formula & symmetry & case & method & result \\
\hline
tetragonal RhCo₃Zn₄ & P4/mmm & keeping the RhPt₃Zn₄ lattice & PET-OMat-S (machine-learned potential) & lowest optical phonon at the zone centre (negative if imaginary) -35.83 cm⁻¹ \\
hexagonal V₄NiGaC₂ & P-6m2 & - & MS1 & formation energy -0.42 eV per atom \\